Simulation summary

| Compound | Symmetry | Theory | Result | measured |
|---|---|---|---|---|
| tetragonal pentatungsten trisilicide | #140 | DFT-r2SCAN | density 14.58 g/cm³; energy above competing phases 20 meV/atom; cohesive energy 6.89 eV/atom; states at Fermi level 0.46 per eV per atom | density = 14.5 g/cm³ |
| hexagonal NaPt₆Ge₄ | #187 | DFT-PBEsol | density 13.86 g/cm³; energy above competing phases 9 meV/atom; states at Fermi level 0.27 per eV per atom | - |
| Cd4TeSe2S | I-42m | r2SCAN+rVV10 | density 5.51 g/cm³; energy above competing phases 11 meV/atom; cohesive energy 2.72 eV/atom | - |
| monoclinic YSc₅N₆ | #12 | DFT-r2SCAN | density 4.61 g/cm³; energy above competing phases 39 meV/atom; cohesive energy 6.52 eV/atom | - |
| L12 TiPt3 | Pm-3m | DFT-r2SCAN | density 17.44 g/cm³; energy above competing phases -63 meV/atom; cohesive energy 6.33 eV/atom; states at Fermi level 0.25 per eV per atom | - |
| tetragonal CuIn₂AsTe₂ | #119 | r2SCAN+rVV10 | density 5.88 g/cm³; energy above competing phases 2 meV/atom; cohesive energy 3.24 eV/atom | - |
| tetragonal KGa₃ | #119 | DFT-r2SCAN | density 4.33 g/cm³; energy above competing phases -10 meV/atom; cohesive energy 2.57 eV/atom | - |
| trigonal LiCaNi₂As₂ | #164 | DFT-r2SCAN | density 5.52 g/cm³; energy above competing phases 16 meV/atom; states at Fermi level 0.55 per eV per atom | - |
| orthorhombic BiCu₃O₆ | #65 | DFT-r2SCAN | density 7.36 g/cm³; energy above competing phases 95 meV/atom; cohesive energy 3.82 eV/atom; states at Fermi level 0.24 per eV per atom | - |
| Ti2Ta2NbC5 | C2/m | DFT-r2SCAN | density 9.41 g/cm³; energy above competing phases 2 meV/atom; cohesive energy 7.83 eV/atom; states at Fermi level 0.29 per eV per atom | - |
| hollandite KV₄O₈ | - | DFT-r2SCAN | density 4.28 g/cm³; energy above competing phases 12 meV/atom; cohesive energy 5.87 eV/atom; states at Fermi level 0.36 per eV per atom | - |
| high-temperature clinoenstatite (MgSiO3) | C2/c | r2SCAN+rVV10 | density 3.13 g/cm³; energy above competing phases 11 meV/atom; cohesive energy 6.14 eV/atom | MgSiO3 (enstatite, Pbca): density = 3.194 g/cm³ (298 K, X-ray diffraction) |
| Nb5Si3 | I4/mcm | DFT-r2SCAN | density 7.07 g/cm³; energy above competing phases -61 meV/atom; cohesive energy 6.51 eV/atom; states at Fermi level 0.37 per eV per atom | density = 7.13 g/cm³ (α, X-ray) |
| Sc3TiO6 | R3 | DFT-r2SCAN | density 4.06 g/cm³; energy above competing phases 58 meV/atom; cohesive energy 7.01 eV/atom | - |
| hexagonal ZrRh₃Ge₂ | #194 | DFT-r2SCAN | density 9.87 g/cm³; energy above competing phases -5 meV/atom; cohesive energy 5.77 eV/atom; states at Fermi level 0.29 per eV per atom | - |
| hexagonal MnOs₃ | #194 | DFT-r2SCAN | density 19.13 g/cm³; energy above competing phases 91 meV/atom; cohesive energy 6.86 eV/atom; states at Fermi level 0.95 per eV per atom | - |